Sn₃S₂Se₄ [Cm]
functional: PBE+D3(BJ)
energy of formation: -0.4 eV/atom

Ge2Si3C3Sn2 [P3m1], P substituting for Sn (3-fold site), 1 in 6
functional: r2SCAN
density of states within about 0.4 eV of the Fermi level: 0.152 states/eV per atom

CuPt-ordered In₀.₅Al₀.₅P, Mg incorporated on the In sublattice (Mg_In), 1 in 7
functional: LDA
theoretical widest gap near the Fermi level: 1.254 eV
theoretical gap between filled and empty levels: 0.000 eV
observed: In0.5Al0.5P (alloy, F-43m): smallest direct gap 2.61 eV (film, 6e+17 carriers per cm³, p-type cladding layer in laser structure, photoreflectance)

In₃Sn₂ [C2/m]
functional: PBE
density of states within about 0.2 eV of the Fermi level: 0.488 states/eV per atom

wurtzite aluminium phosphide(101̄0) surface, 10.0 Å film
functional: PBEsol
ionization energy: 5.7 eV

zinc-blende indium(III) antimonide, neutral In vacancy (V_In), 32-atom cell, In-rich
functional: PET-MAD-S 1.6 (machine-learned potential)
defect formation energy: 2.8 eV

Ti3Co3Ge2Si [P-6]
functional: PBEsol
lattice constant a: 6.033 Å
lattice constant c: 3.726 Å

scheelite-type silver perrhenate
functional: SCAN
theoretical band gap: 2.2 eV

Ni2P [P-62m]
functional: LAK
theoretical band gap: 0.0 eV
observed: band gap 0 eV (metallic, no gap)

BiSbSe₃ [Cc]
functional: PBEsol
energy of formation: -0.2 eV/atom

BNbO4 [I41/amd], (110) surface, 6.7 Å film
functional: PBEsol
remark: doubtful: it includes the strain energy of another functional's geometry
surface energy: 1.6 J/m2

ordered In₀.₅Ga₀.₅P(112̄0) surface [P3m1], 8.0 Å film
functional: PBEsol
electron affinity: 3.8 eV